Computed values

DFT-PBEsol predicts that LuSc3O6 (space group R3) has a bulk modulus K of 178 GPa.
PET-OMat-S (machine-learned potential) gives rhombohedral GaIr3Y2 (space group #166) a bulk modulus K of 161 GPa.
PET-OMAD-S (machine-learned potential) predicts that cubic AlRhZnTa (space group #216) has a bulk modulus K of 177 GPa.
DFT-PBEsol gives cubic BiNa3S4 (space group #217) a bulk modulus K of 24 GPa.